Calculated properties

4H-SiC, (V_Si–Fᵢ) defect complex, 4H structure, charge state -3, at the silicon site coordinated by 4 carbon atoms at 1.88 to 1.89 Å
functional: r2SCAN
remark: such values missed their lab check
ΔEB(C 1s) w.r.t. perfect bulk (initial-state approx., 1 atom, 1.4 Å from defect center): 0.36 eV
C 1s binding energy shift from the defect-free crystal in the initial-state approximation, for one atom 2.5 Å from the defect centre (lower value of 2 site types at this distance): -2.96 eV
initial-state ΔEB(C 1s) w.r.t. perfect crystal (one atom at r = 2.5 Å from defect center, higher-valued of 2 site types at this r): -2.81 eV
ΔEB(C 1s) w.r.t. perfect bulk (initial-state approx., 1 atom, 2.6 Å from defect center): -2.93 eV
initial-state Si 2p core-level binding-energy shift relative to the perfect crystal, averaged over 2 atoms 2.6 Å from the defect center: -1.08 eV
ΔEB(Si 2p) w.r.t. perfect bulk (initial-state approx., 1 atom, 2.7 Å from defect center): -1.07 eV

C [Fd-3m], Os on C's site, charge 0
functional: r2SCAN
remark: such values missed their lab check; one k-point can split like atoms by about 0.3 eV
initial-state C 1s core-level binding-energy shift relative to the perfect crystal, averaged over 4 atoms 1.8 Å from the defect center: -0.93 eV
initial-state C 1s core-level binding-energy shift relative to the perfect crystal, averaged over 11 atoms 2.6 Å from the defect center: -0.02 eV
initial-state C 1s core-level binding-energy shift relative to the perfect crystal, averaged over 4 atoms 3.0 Å from the defect center: 0.12 eV